Simulation summary

Calculations on ferroelectric orthorhombic (Pca2_1) HfO2(111) sandwiched between short-circuited N-terminated VN(111) electrodes (6 cation planes thick, rock-salt VN strained to fit the film, abrupt single-domain model, polarization counted from cubic fluorite, at the interface that the polarization points toward) with r2SCAN+rVV10 (remark: not checked against measurements; the electrode is strained by up to 7.3%; an electrode reconstructed) yield a number of contacts from film O to electrode V, normalized by interface area of 4.5 per nm², a shortest O(film)–V(electrode) distance of 1.90 angstrom, a mean interfacial bond length between film O and electrode V of 1.98 angstrom, a number of contacts from film Hf to electrode N, normalized by interface area of 6.7 per nm², a shortest Hf(film)–N(electrode) distance of 2.24 angstrom and a mean interfacial bond length between film Hf and electrode N of 2.28 angstrom.